DFT results

Crystal & Space group & Theory & Result \\
\hline
Ca6Si2NF & Fm-3m & r²SCAN+SOC & SO split-off energy 0.025 eV; spin splitting of the valence band 0.00 meV; valence-band spin-splitting coefficient α 0.00 eV Å; energy separation of the spin-split conduction bands 0.00 meV; conduction-band spin-splitting coefficient α 0.00 eV Å \\
monoclinic KLu5S8 & No. 12 & r²SCAN+SOC & SO split-off energy 0.10 eV; spin splitting of the valence band 0.00 meV; valence-band spin-splitting coefficient α 0.00 eV Å; energy separation of the spin-split conduction bands 0.00 meV; conduction-band spin-splitting coefficient α 0.00 eV Å \\
Rb2KRhF6 & Fm-3m & r²SCAN+SOC & SO split-off energy 0.24 eV; spin splitting of the valence band 0.00 meV; valence-band spin-splitting coefficient α 0.00 eV Å; energy separation of the spin-split conduction bands 0.00 meV; conduction-band spin-splitting coefficient α 0.00 eV Å \\
monoclinic PtTiS4 & No. 10 & r²SCAN+SOC & SO split-off energy 0.16 eV; spin splitting of the valence band 0.00 meV; valence-band spin-splitting coefficient α 0.00 eV Å; energy separation of the spin-split conduction bands 0.00 meV; conduction-band spin-splitting coefficient α 0.00 eV Å \\
BaMgSbH & P3m1 & r²SCAN+SOC & SO split-off energy 0.51 eV; spin splitting of the valence band 0.00 meV; valence-band spin-splitting coefficient α 0.14 eV Å; energy separation of the spin-split conduction bands 16 meV \\
Heusler Ru2TiSn & - & r²SCAN+SOC & SO split-off energy 0.003 eV; spin splitting of the valence band 0.00 meV; valence-band spin-splitting coefficient α 0.00 eV Å; energy separation of the spin-split conduction bands 0.00 meV; conduction-band spin-splitting coefficient α 0.00 eV Å \\
tetragonal LiAuGa2Te4 & No. 82 & r²SCAN+SOC & SO split-off energy 0.59 eV; spin splitting of the valence band 0.00 meV; valence-band spin-splitting coefficient α 0.18 eV Å; energy separation of the spin-split conduction bands 0.00 meV; conduction-band spin-splitting coefficient α 0.27 eV Å \\
BaSr2Te3 & Immm & r²SCAN+SOC & SO split-off energy 0.84 eV; spin splitting of the valence band 0.00 meV; valence-band spin-splitting coefficient α 0.00 eV Å; energy separation of the spin-split conduction bands 0.00 meV; conduction-band spin-splitting coefficient α 0.00 eV Å \\
orthorhombic BaLuCuSe2S & No. 63 & r²SCAN+SOC & SO split-off energy 0.13 eV; spin splitting of the valence band 0.00 meV; valence-band spin-splitting coefficient α 0.00 eV Å; energy separation of the spin-split conduction bands 0.00 meV; conduction-band spin-splitting coefficient α 0.00 eV Å \\
rhombohedral K3PtIn3O8 & No. 166 & r²SCAN+SOC & SO split-off energy 0.33 eV; spin splitting of the valence band 0.00 meV; valence-band spin-splitting coefficient α 0.00 eV Å; energy separation of the spin-split conduction bands 0.00 meV; conduction-band spin-splitting coefficient α 0.00 eV Å \\
orthorhombic Ca4Te3Se & No. 65 & r²SCAN+SOC & SO split-off energy 0.79 eV; spin splitting of the valence band 0.00 meV; valence-band spin-splitting coefficient α 0.00 eV Å; energy separation of the spin-split conduction bands 0.00 meV; conduction-band spin-splitting coefficient α 0.00 eV Å \\
K2ThTeO6 & Fm-3m & r²SCAN+SOC & SO split-off energy 0.018 eV; spin splitting of the valence band 0.00 meV; valence-band spin-splitting coefficient α 0.00 eV Å; energy separation of the spin-split conduction bands 0.00 meV; conduction-band spin-splitting coefficient α 0.00 eV Å \\
tetragonal Ag2ZnSiTe4 & No. 82 & r²SCAN+SOC & SO split-off energy 0.67 eV; spin splitting of the valence band 20 meV; valence-band spin-splitting coefficient α 0.45 eV Å; energy separation of the spin-split conduction bands 0.00 meV \\
tetragonal CdZnGe2As4 & No. 82 & r²SCAN+SOC & SO split-off energy 0.31 eV; spin splitting of the valence band 2 meV; valence-band spin-splitting coefficient α 0.24 eV Å; energy separation of the spin-split conduction bands 0.00 meV \\
hexagonal Ba3AsN & No. 194 & r²SCAN+SOC & SO split-off energy 0.25 eV; spin splitting of the valence band 0.00 meV; valence-band spin-splitting coefficient α 0.00 eV Å; energy separation of the spin-split conduction bands 0.00 meV; conduction-band spin-splitting coefficient α 0.00 eV Å \\
rhombohedral InAlSb2 & No. 160 & r²SCAN+SOC & SO split-off energy 0.68 eV; spin splitting of the valence band 0.00 meV; energy separation of the spin-split conduction bands 0.00 meV \\
cubic TlAg3HfTe4 & No. 215 & r²SCAN+SOC & SO split-off energy 0.26 eV; spin splitting of the valence band 4 meV; energy separation of the spin-split conduction bands 110 meV; conduction-band spin-splitting coefficient α 0.72 eV Å \\
cubic Na8HfP4 & No. 227 & r²SCAN+SOC & SO split-off energy 0.023 eV; spin splitting of the valence band 0.00 meV; valence-band spin-splitting coefficient α 0.00 eV Å; energy separation of the spin-split conduction bands 0.00 meV; conduction-band spin-splitting coefficient α 0.00 eV Å \\
Ba3SrO4 & Cmmm & r²SCAN+SOC & SO split-off energy 0.27 eV; spin splitting of the valence band 0.00 meV; valence-band spin-splitting coefficient α 0.00 eV Å; energy separation of the spin-split conduction bands 0.00 meV; conduction-band spin-splitting coefficient α 0.00 eV Å \\
YRhTe & F-43m & r²SCAN+SOC & SO split-off energy 0.26 eV; spin splitting of the valence band 0.00 meV; energy separation of the spin-split conduction bands 0.00 meV \\
monoclinic Cs3LaY2S6 & No. 12 & r²SCAN+SOC & SO split-off energy 0.11 eV; spin splitting of the valence band 0.00 meV; valence-band spin-splitting coefficient α 0.00 eV Å; energy separation of the spin-split conduction bands 0.00 meV; conduction-band spin-splitting coefficient α 0.00 eV Å \\
LiY5S8 & I-4 & r²SCAN+SOC & SO split-off energy 0.12 eV; spin splitting of the valence band 0.00 meV; energy separation of the spin-split conduction bands 0.00 meV \\
Na3Y3HfS8 & R-3m & r²SCAN+SOC & SO split-off energy 0.13 eV; spin splitting of the valence band 0.00 meV; valence-band spin-splitting coefficient α 0.00 eV Å; energy separation of the spin-split conduction bands 0.00 meV; conduction-band spin-splitting coefficient α 0.00 eV Å \\
chalcopyrite InAlAs2 & No. 122 & r²SCAN+SOC & SO split-off energy 0.31 eV; spin splitting of the valence band 0.00 meV; energy separation of the spin-split conduction bands 0.00 meV \\